Calculated properties

When Hf4Al3C6 (P63/mmc) is calculated with DFT (PBEsol), the ΔEf is -0.70 eV per atom.
When Y2InAlN4 (P3m1) is calculated with DFT (PBEsol) (remark: doubtful), the hole effective mass (harmonic mean over directions) is 0.439 m₀.
When Ag2KVF6 (Fm-3m) is calculated with DFT (PBEsol), the density of states N(E) averaged over approximately EF ± 0.2 eV is 0.789 states/eV per atom, the DOS spin polarization near EF is 90.39 % and the maximum site-projected spin moment is 1.367 Bohr magnetons.
When TiSiC2 (P3m1) (+1% biaxial strain parallel to (0001)) is calculated with PET-OMat-S (machine-learned potential) (remark: without LO-TO splitting), the top zone-centre optical mode is 724 1/cm.